[r2SCAN+rVV10 shifted to the HSE06 gap] sodium calcium ruthenium chloride Na2CaRuCl8 (P2/m, monoclinic): theoretical onset energy in excess of the band gap Eg = 0.02 eV, direct-transition absorption onset at α = 10 × 10⁴ cm⁻¹ = 2.09 eV, ideal solar cell efficiency for a 0.5 μm thick absorber with direct absorption only = 16.1 %
[r2SCAN+rVV10 shifted to the HSE06 gap] sodium gadolinium telluride NaGdTe2 (R-3m, rhombohedral): theoretical onset energy in excess of the band gap Eg = 0.38 eV, direct-transition absorption onset at α = 10 × 10⁴ cm⁻¹ = 2.78 eV, linear absorption coefficient (direct transitions, 589 nm) = 0.59 per μm, ideal solar cell efficiency for a 0.5 μm thick absorber with direct absorption only = 15.8 %
[r2SCAN shifted to the HSE06 gap] BeSnP2 (I-42d): theoretical onset energy in excess of the band gap Eg = 0.94 eV, direct-transition absorption onset at α = 10 × 10⁴ cm⁻¹ = 2.89 eV, linear absorption coefficient (direct transitions, 589 nm) = 0.014 per μm, ideal solar cell efficiency for a 0.5 μm thick absorber with direct absorption only = 6.7 %
[r2SCAN shifted to the HSE06 gap] lithium lead neptunium sulfide Li2PbNpS4 (P2/m, monoclinic): theoretical onset energy in excess of the band gap Eg = 0.34 eV, direct-transition absorption onset at α = 10 × 10⁴ cm⁻¹ = 3.10 eV, linear absorption coefficient (direct transitions, 589 nm) = 2.7 per μm, ideal solar cell efficiency for a 0.5 μm thick absorber with direct absorption only = 20.5 %
[r2SCAN+U shifted to the HSE06 gap] lanthanum molybdenum oxide LaMoO4 (P4/nbm, tetragonal): theoretical onset energy in excess of the band gap Eg = 2.06 eV, direct-transition absorption onset at α = 10 × 10⁴ cm⁻¹ = 4.08 eV, linear absorption coefficient (direct transitions, 589 nm) = 0.22 per μm, ideal solar cell efficiency for a 0.5 μm thick absorber with direct absorption only = 6.1 %
[r2SCAN+rVV10 shifted to the HSE06 gap] TiP2Se6 (R3, rhombohedral): theoretical onset energy in excess of the band gap Eg = 0.06 eV, direct-transition absorption onset at α = 10 × 10⁴ cm⁻¹ = 2.03 eV, linear absorption coefficient (direct transitions, 589 nm) = 11 per μm, ideal solar cell efficiency for a 0.5 μm thick absorber with direct absorption only = 22.1 %
[r2SCAN+rVV10 shifted to the HSE06 gap] U2S3I2 (C2/m): theoretical onset energy in excess of the band gap Eg = 0.45 eV, direct-transition absorption onset at α = 10 × 10⁴ cm⁻¹ = 1.49 eV, linear absorption coefficient (direct transitions, 589 nm) = 16 per μm, ideal solar cell efficiency for a 0.5 μm thick absorber with direct absorption only = 19.9 %
[r2SCAN+rVV10 shifted to the HSE06 gap] lithium gold indium telluride LiAuIn2Te4 (I-42m, tetragonal): theoretical onset energy in excess of the band gap Eg = 0.07 eV, direct-transition absorption onset at α = 10 × 10⁴ cm⁻¹ = 1.98 eV, linear absorption coefficient (direct transitions, 589 nm) = 15 per μm, ideal solar cell efficiency for a 0.5 μm thick absorber with direct absorption only = 29.2 %
[r2SCAN shifted to the HSE06 gap] lithium copper scandium oxide Li2CuScO4 (I-4m2, tetragonal): theoretical onset energy in excess of the band gap Eg = 0.00 eV, direct-transition absorption onset at α = 10 × 10⁴ cm⁻¹ = 1.95 eV, ideal solar cell efficiency for a 0.5 μm thick absorber with direct absorption only = 25.9 %
[r2SCAN+rVV10 shifted to the HSE06 gap] WMo3Se8 (P-6m2): theoretical onset energy in excess of the band gap Eg = 0.45 eV, direct-transition absorption onset at α = 10 × 10⁴ cm⁻¹ = 1.98 eV, linear absorption coefficient (direct transitions, 589 nm) = 13 per μm, ideal solar cell efficiency for a 0.5 μm thick absorber with direct absorption only = 19.7 %
[r2SCAN shifted to the HSE06 gap] CsRhS2 (R-3m): theoretical onset energy in excess of the band gap Eg = 0.20 eV, direct-transition absorption onset at α = 10 × 10⁴ cm⁻¹ = 2.58 eV, linear absorption coefficient (direct transitions, 589 nm) = 0.00 per μm, ideal solar cell efficiency for a 0.5 μm thick absorber with direct absorption only = 14.3 %
[r2SCAN+U+rVV10 shifted to the HSE06 gap] CrSbBr6 (C2): theoretical onset energy in excess of the band gap Eg = 0.13 eV, direct-transition absorption onset at α = 10 × 10⁴ cm⁻¹ = 3.34 eV, linear absorption coefficient (direct transitions, 589 nm) = 0.00 per μm, ideal solar cell efficiency for a 0.5 μm thick absorber with direct absorption only = 8.3 %
[r2SCAN+U+rVV10 shifted to the HSE06 gap] MoK2Br4Cl2 (C2/m, monoclinic): theoretical onset energy in excess of the band gap Eg = 0.39 eV, direct-transition absorption onset at α = 10 × 10⁴ cm⁻¹ = 2.19 eV, linear absorption coefficient (direct transitions, 589 nm) = 4.7 per μm, ideal solar cell efficiency for a 0.5 μm thick absorber with direct absorption only = 19.4 %
[r2SCAN shifted to the HSE06 gap] gadolinium rhenium oxide Gd2ReO5 (P4/n, tetragonal): theoretical onset energy in excess of the band gap Eg = 0.46 eV, direct-transition absorption onset at α = 10 × 10⁴ cm⁻¹ = 3.69 eV, linear absorption coefficient (direct transitions, 589 nm) = 0.0077 per μm, ideal solar cell efficiency for a 0.5 μm thick absorber with direct absorption only = 10.0 %
[r2SCAN+U shifted to the HSE06 gap] MnCa2SbO6 (P-1, triclinic): theoretical onset energy in excess of the band gap Eg = 0.42 eV, direct-transition absorption onset at α = 10 × 10⁴ cm⁻¹ = 3.07 eV, linear absorption coefficient (direct transitions, 589 nm) = 0.00 per μm, ideal solar cell efficiency for a 0.5 μm thick absorber with direct absorption only = 5.7 %
[r2SCAN+rVV10 shifted to the HSE06 gap] TlGeICl2 (Cm, monoclinic): theoretical onset energy in excess of the band gap Eg = 0.02 eV, direct-transition absorption onset at α = 10 × 10⁴ cm⁻¹ = 2.08 eV, ideal solar cell efficiency for a 0.5 μm thick absorber with direct absorption only = 32.4 %